{"formula": "(101) surface of α-cristobalite SiO2 with a single-silanol density of 4.9 nm⁻²", "case": "surface O atom (bonded to Si, and to V of the adsorbate; 0.3 Å below the adsorbate-free surface's top heavy atom) beside the adsorbed product of the step O-VCl3* + H2O → O-VCl2(OH)* + HCl (earlier: VCl4 binds at O-H and loses Cl as HCl), 0.61 nm⁻² coverage", "xc": "PBEsol ΔSCF on r2SCAN+rVV10 geometries", "remark": "its lab check passed, but had no case like this; the product may have lower forms", "core-level O 1s binding energy (from the vacuum level of the adsorbate-free surface, calibrated to one measured line) [eV]": 537.38, "core-level O 1s binding-energy shift (relative to the substrate's own line) [eV]": -0.56}